DFT results

Formula, System, Theory, Remark, Result
the aqueous cleavage of the Si-O bond of Si(CH=CH2)(CH3)2-OSiH3 (a cluster model of a silylated oxide or low-k film) by F⁻, "3 further explicit waters, etchant at 1 mol/L, associative path", ωB97M-V/C-PCM//B3LYP-D4, this method missed its lab check; the change with temperature is unreliable, log10(k_Eyring/s⁻¹) per bond at 80 °C with 1 mol/L etchant -1.2
"the aqueous cleavage of the Si-Si bond of SiF-Si at a corner of a ten-atom cage cut from silicon and capped with H, as on a (111) face (a cluster model of silicon) by F⁻ with NH4⁺", "3 further explicit waters, etchant at 1 mol/L, its parts already together, associative path", r2SCAN-D4/SMD//B3LYP-D4, "this method missed its lab check; the change with temperature is unreliable; B3LYP-D4 and ωB97M-V disagree, so the saddle may be misplaced", lg(k/s⁻¹) per bond from Eyring theory at 80 °C and c(preassociated etchant) = 1 mol/L -1.1